Simulation summary

| Compound | Case | Theory | Remark | ΔWF upon coating [eV] |
|---|---|---|---|---|
| pristine (111) facet of Cu | ordered monolayer of the carboxylic acid C11H5F17O2 (R-COOH → RCOO* + ½ H2, R = 1H,1H,2H,2H-perfluorodecyl), areal density 3.64 nm⁻², 2-molecule supercell | BEEF-vdW on rev-vdW-DF2 geometries | this kind of calculation missed its lab check; such changes were mostly too negative | 1.32 |